## a-HfO$_{2}$ with a surface OH coverage of 6.7 per nm², reaction O-[C8H11O2Si]* + Hf(NMe2)4 → O-Hf(NMe2)3* + [C8H11O2Si]NMe2* (Hf(NMe2)4 = tetrakis(dimethylamido)hafnium) at a full inhibitor layer of trimethoxy(phenyl)silane (bound by SiPh(OMe)3 + H* → SiC8H11O2* + CH4O; 2.5 per nm²), less one molecule per cell,, 1.19 nm² cell, gas at 10 Pa
transition-state theory on optB88-vdW//r²SCAN+rVV10 results
remark: not checked against measurements; an unconfirmed saddle; one patch of a glass that a learned potential made; the reference layer relaxed to a lower form; with estimated vibrations
log10 of the rate constant from the adsorbed state in s⁻¹ at 250 °C: -3.7

## amorphous Al$_{2}$O$_{3}$ with one added Be atom, charge +2, mean over cells
PBEsol on r²SCAN geometries results
remark: not checked against measurements; a learned potential made the glass
barrier to diffuse 10 Å from its lowest-energy site: 2.39 eV

## short-circuited TaC(111)/Al$_{0.75}$Sc$_{0.25}$N(0001)/TaC(111) capacitor with a wurtzite film and Ta-terminated electrodes, 8 cation planes thick, ordered alloy with zigzag chains of the rarer cation, rock-salt TaC strained to fit the film, abrupt single-domain model
TASK on r²SCAN+rVV10 geometries results
remark: the same calculation in HSE06 missed its lab check
electron SBH at the interface on the tail side of the polarization vector: 1.95 eV
Φ$_{n}$ (P pointing toward the interface): 0.96 eV
p-type Schottky barrier with polarisation pointing away from the interface: 2.69 eV
hole barrier Φ$_{h}$ at the interface with positive bound polarization charge: 3.68 eV

## loss of one F atom from adsorbed SiH$_{2}$F to the surface, forming SiH$_{2}$* and F*, on Si-terminated NbSi$_{2}$(10$\bar{1}$2)
RPBE//rev-vdW-DF2 results
remark: not checked against measurements
reaction energy at infinite separation of the adsorbed species: -0.07 eV

## reaction [RuCl2(CO)3]2(g) + 26/3 SiH2I2(g) → Ru2Si3(s) + 13/3 SiI4(g) + 4/3 SiHCl3(g) + 6 CO(g) + 8 H2(g)
RPBE//rev-vdW-DF2 results
remark: this method missed its lab check, putting depositions too far uphill
electronic reaction energy ΔE$_{r}$: 0.01 eV
ΔG at 200 °C with each gas at 1 bar: -5.99 eV
ΔG at 300 °C with each gas at 1 bar: -7.10 eV
ΔG at 400 °C with each gas at 1 bar: -8.22 eV

## aqueous [Cd(HPO4)(H2O)5], octahedral, singlet, ligand bound by 1 phosphoryl O, protonated at phosphoryl O; ligand, in any protonation state: phosphate
B3LYP-D4/C-PCM with 12 explicit outer waters results
average Cd–O(phosphoryl) bond length: 2.299 Å
Cd–water bond distance (avg.): 2.357 Å
number of hydrogen bonds donated to outer-sphere water molecules: 7
number of H-bonds accepted from outer-shell waters: 7

## diamond cubic Si, Tc interstitial defect, charge -1, spin 1, about Td symmetry, nucleus: Tc with 10 Si at 2.44 to 2.72 Å, part of the defect and with the most spin
DD-PBE0 on HSE06 geometries results
remark: sensitive to the k-mesh
local spin population from Voronoi analysis: 0.724 electrons

## monoclinic ZrO2 (P21/c), W on Zr's site, net spin 2 μB at charge 0 and 3 μB at charge -1
HSE06 results
(0/-) level relative to the valence band maximum: 4.82 eV
(0/-) level's depth below the conduction band minimum: 0.47 eV

## amorphous In-Zn mixed oxide with a molar In-to-Zn ratio of 5:1, In atom (neighbours O at 2.06, 2.07, 2.13 and 2.16 Å; H at 1.83 Å; nearest metal Zn at 3.04 Å; 1.83 Å from the defect) at an O vacancy holding two H (charge 0; as two H on metals; the missing O was bonded to 3 In; nearest metals In at 2.0 Å, In at 2.1 Å, In at 2.3 Å, In at 2.8 Å and In at 3.3 Å)
LAK on r²SCAN geometries results
remark: such values missed their lab check, which had only other elements; a learned potential made the glass
indium-115 quadrupolar coupling C_Q: 288 MHz
electric-field-gradient (EFG) asymmetry η: 0.71

## beta-Si$_{3}$N$_{4}$, Se substitutional on N, on the N site with 3 Si neighbours at a mean 1.74 Å, net spin 1 μB at charge -2 and 0 μB at charge -3
HISS results
remark: it has rearranged away from the named sites; one charge is never the lowest (negative U); such values missed their lab check
ΔE$_{rel}$ at q = -2, initial geometry q = -3: 1.56 eV
ΔE$_{rel}$ at q = -3, initial geometry q = -2: 1.15 eV

## Al adatom on RhAl(211) (CsCl prototype, Al/Rh termination), ideal cut
PBEsol + transition-state theory with r²SCAN vibrations results
remark: the same calculation in r2SCAN missed its lab check on pure metals' adatoms; this ideal face wouldn't be stable in equilibrium
log10 of the defect diffusivity along [01$\bar{1}$] in cm²/s at 300 °C: -14.3

## Al monovacancy on the Al termination of D022-type Al$_{3}$Ti(103), ideal cut, lowest-energy termination
RPBE results
remark: the same calculation in r2SCAN missed its lab check on pure metals' adatoms; uses lower magnetic states in which it wasn't relaxed; this ideal face wouldn't be stable in equilibrium
E$_{m}$ (∥ [010]): 0.54 eV
migration energy perpendicular to [010]: 1.24 eV

## Fe (Im$\bar{3}$m, cubic), N interstitial defect, ferromagnetic, most stable site, N next to 6 Fe, N taken from NH3 with release of H2
RPBE results
remark: this method missed its lab check on heats of solution
dissolution energy neglecting zero-point vibrations: 1.14 eV
solution energy E$_{sol}$ including zero-point energy: 0.73 eV

## the reaction CCHCH2CCCH2CH2CO* → CCHCHCCCH2CH2CO* + H* on Ru(0001)
rev-vdW-DF2 results
remark: this method missed its lab check
E$_{TS}$ − E$_{IS}$, with the adsorbed reactant as initial state: 0.56 eV

## otherwise hydrogen-covered silicon (110) surface, reaction SiHCl3(g) → SiHCl2* + Cl* (dissociative adsorption) at two bonded surface atoms (bare Ge and bare Ge), 1.25 nm² cell
HSE06-D3(BJ)//r²SCAN+rVV10 with a ωB97M-V cluster correction results
remark: not checked against measurements
adsorption energy before reaction (negative if bound): -0.49 eV
ΔE$_{rxn}$ from the separated reactants to the product: -1.78 eV

## amorphous In-Ga-Zn oxide (In:Ga:Zn = 2:1:2), O atom (bonded to 3 In and 1 Ga; to 2 In and 1 Ga without the defect; 3.31 Å from the defect) at an O vacancy holding two H (charge 0; as two H on metals; the missing O was bonded to 2 In, 1 Ga and 1 Zn; nearest metals Zn at 1.9 Å, In at 2.2 Å, Ga at 2.3 Å, In at 2.6 Å and Zn at 3.1 Å)
r2SCAN results
remark: not checked against measurements; a learned potential made the glass; includes a lasting rearrangement of the glass; with the core hole its sign may differ
initial-state O 1s binding energy relative to the average for oxygen in the defect-free film: -0.22 eV
O 1s binding energy shift in the initial-state approximation, relative to the same atom without the defect: 0.23 eV

## c-In$_{2}$O$_{3}$, interstitial O, charge +1, spin 1/2, about C1 symmetry, nucleus: In with 6 O at 2.16 to 2.23 Å, 4.69 Å from the atom with the most spin
HSE06 results
remark: the isotropic part lacks core polarization
isotropic part of the ¹¹⁵In hyperfine interaction: -4.88 MHz
axial component of the ¹¹⁵In hyperfine tensor, (A∥ − a$_{iso}$)/2: 0.37 MHz

## the reaction SiCl* → Cl* + Si* on Rh(211) precovered with 23.4 Si per nm², 1.07 nm² cell
optB88-vdW//rev-vdW-DF2 results
remark: the same calculation in rev-vdW-DF2 missed its lab check on clean surfaces' barriers; the layer has a lower arrangement that the search missed; the barrier may be far too high, as the path may not begin at the reactant's lowest pose; the surface itself rearranges; counts from the reactant's rearranged layer; the top may be too high, as its layer is in a higher form than the reactant's; only an estimate, as no saddle converged
TS energy shift, covered minus clean surface, gas-referenced: 5.57 eV

## B1-phase Al$_{0.75}$Sc$_{0.25}$N with Ge occupying 12.5% of the cation sites and 4.17% of the cation sites vacant for charge compensation, stress-free, one quasi-random Al28Sc12Ge6N48 cell
LDA results
remark: the same calculation in r2SCAN+rVV10 missed its lab check
relative energy (wurtzite phase = 0): 84.3 meV per formula unit

## Ga–Sc co-doped polar o-phase ZrO$_{2}$ (Pca2_1) with Ga on 6.25% and Sc on 6.25% of cation sites, compensated by vacancies on 3.12% of O sites, stress-free, one quasi-random Zr28Ga2Sc2O62 cell, uniform polarization reversal with the polar and spacer layers swapping roles
HSE06 on r²SCAN+rVV10 geometries results
remark: not checked against measurements; the polar phase is strongly distorted
energy barrier for polarization reversal: 47.8 meV per formula unit

## tetragonal TiBaO$_{3}$, C substitutional on Ti, with the pure elements as reservoirs
HSE06 results
remark: the perfect host is probably unstable at 0 K; a hybrid suits this metal reservoir poorly; not checked against measurements
formation energy with the Fermi level at midgap: 6.46 eV
equilibrium charge state for a mid-gap Fermi level: 0.00 e
charge-state 0 formation energy (E$_{F}$ at the VB maximum): 6.46 eV

## GaN in the flat-layer P6_3/mmc-type hexagonal structure (planarity imposed), with Zn on 8.33% and Nb on 4.17% of cation sites, stress-free, one quasi-random Ga42Zn4Nb2N48 cell
r²SCAN+rVV10 results
average Bader charge of Ga: 1.70 e
average Bader charge of Zn: 1.15 e
average Bader charge of Nb: 2.39 e
average Bader charge of N: -1.68 e

## gaseous AlBr3(SMe2), name: tribromo(dimethyl sulfide)aluminium
binary-encounter-Bethe (BEB) theory on Hartree-Fock orbitals with an ωB97M-V threshold results
remark: not checked against measurements
k$_{iz}$ (Maxwellian, T$_{e}$ = 2 eV): 6e-16 m³/s
k$_{iz}$ (Maxwellian, T$_{e}$ = 3 eV): 5.2e-15 m³/s
k$_{iz}$ (Maxwellian, T$_{e}$ = 5 eV): 3.4e-14 m³/s
k$_{iz}$ (Maxwellian, T$_{e}$ = 10 eV): 1.7e-13 m³/s

## β-Ga2O3 (C2/m), interstitial Zn
r2SCAN results
Bader charge of the Zn atom in charge state +2: 1.30 e

## aqueous conversion of [In(C6H12NO4)(H2O)3]²⁺ (capped octahedral, singlet, ligand bound by 2 alcohol OH, 1 amine N and 1 carboxyl O, protonated at coordinated alcohol O ×2) to [In(C6H12NO4)(H2O)4]²⁺ (capped trigonal prismatic, singlet, ligand bound by 1 alcohol OH, 1 amine N and 1 carboxyl O, protonated at alcohol O and coordinated alcohol O), balanced by liquid water; ligand, in any protonation state: bicinate
PBE0-D3(BJ)/SMD//B3LYP-D4 with no outer waters results
remark: not checked against measurements
ΔG⦵ at 25 °C: 33.1 kJ mol⁻¹

## a-SiO$_{2}$ with a surface OH coverage of 4.1 per nm², reaction O-H* + HfCp(NMe2)3 → O-Hf(NMe2)3* + CpH (HfCp(NMe2)3 = (cyclopentadienyl)tris(dimethylamido)hafnium), 1.45 nm² cell, gas at 10 Pa
transition-state theory on rev-vdW-DF2//r²SCAN+rVV10 results
remark: this method missed its lab check on sticking probabilities; a lower path may exist; includes a surface proton's move; one patch of a glass that a learned potential made; the slab has a lower form; with estimated vibrations
log10(r$_{net}$ / s⁻¹) per site at 150 °C, competing reactions neglected: -11.4
log10(r$_{net}$ / s⁻¹) per site at 250 °C, competing reactions neglected: -10.2
log10(r$_{net}$ / s⁻¹) per site at 350 °C, competing reactions neglected: -9.3
log10(r$_{net}$ / s⁻¹) per site at 450 °C, competing reactions neglected: -8.7

## isolated neutral Zr–Cd atom pair, lowest electronic state found, relative to the separate atoms
scalar-relativistic ωB97M-V results
remark: not checked against measurements
E$_{int}$ at R = 2.2 Å: 2.182 eV
E$_{int}$ at R = 2.4 Å: 0.883 eV
E$_{int}$ at R = 2.6 Å: 0.286 eV
E$_{int}$ at R = 2.8 Å: 0.040 eV

## O vacancy decorated with 2 F atoms near the amorphous Al$_{2}$O$_{3}$/amorphous InGaZnO$_{4}$ interface, 1.5 Å into the amorphous InGaZnO4 from interface 1
r2SCAN results
remark: one site in one model; shallow levels aren't counted
Fermi-level-independent charge state in the band gap of amorphous InGaZnO$_{4}$: 0.00 e

## L12 YPd3 (Pm-3m), r2SCAN structure
r²SCAN + Boltzmann transport with a constant mean free path results
remark: this method missed its lab check
Hall carrier density at 295 K from the absolute value of the average Hall coefficient: 4.59 ×10²² cm⁻³
Hall mobility per nm of mean free path at 295 K: 0.818 cm²/Vs

## the 180° domain wall on (10-10) in R3c LiNbO3, the X wall, at -1% biaxial strain across the polar axis
r²SCAN+rVV10 results
remark: not checked against measurements; the cell's two walls differ
domain-wall energy: 201.8 mJ/m²
domain-wall motion barrier per unit wall area: 27.4 mJ/m²

## the aqueous equilibrium [Hf(OH)4(H2O)2] + NH2OH ⇌ [Hf(NH2O)(OH)3(H2O)2] + H2O, ligand, in any protonation state: hydroxylamine
r²SCAN-D4/SMD//B3LYP-D4 with no outer waters results
remark: not checked against measurements, and ωB97M-V/SMD's mean absolute error on binding constants is 8.1 log units
logarithm of the equilibrium constant (log_10 K) at 25 °C: 3.3

## reactant complex of the gas-phase abstraction Ir(acac)(cod) + H → Ir(cyclo[CH2CH2CHCHCH2CHCHCH])(acac) + H2, doublet; acac: acetylacetonate, cod: 1,5-cyclooctadiene
ωB97X-D3(BJ) results
carbon–hydrogen distance for the bond that the reaction cleaves: 1.10 Å
Mayer bond order of the C–H bond broken in the reaction: 0.94
H–H distance (bond formed in the reaction): 2.69 Å
MBO(H–H) for the bond made in the reaction: 0.00